First-principles data

formula	space group	case	functional	remark	net spin moment [Bohr magnetons per atom]
(001) TlMnCl3 surface	Pnma	21.7 Å slab	HSE06 hybrid DFT	-	1.00
MnFe2Ni	P3m1	(11-20) surface, 6.1 Å film	HSE12s	-	2.94
(010) MnPdTe4 surface	C2/m	6.0 Å slab	HSE06 hybrid DFT	-	0.68
(100) TiMnSb surface	Pnma	13.4 Å slab	r2SCAN meta-GGA	doubtful	0.81
GdPdAl	-	(10-10) thin film, around 12 Å in thickness	HSE06 hybrid DFT	-	2.45
ZrTiVSe6	Cm	-	vdW-DF2	-	0.13
BaMnPtO6	P312	(11-20) surface, 10.2 Å film	r2SCAN+rVV10	-	0.11
(10-10) MnNi5 surface	P-62m	11.1 Å slab	GGA-PBEsol	-	1.06
(010) GdRu2B2 surface	Fddd	8.9 Å slab	PBEsol+SOC	-	1.39
(11-20) CrTiHfN3 surface	P3m1	6.1 Å slab	GGA-PBEsol	not the ground state	0.33
(11-20) UCuGa surface	P6_3/mmc	6.9 Å slab	GGA-PBEsol	-	0.88
MnFe5PtNi	Amm2	-	BEEF-vdW	-	2.26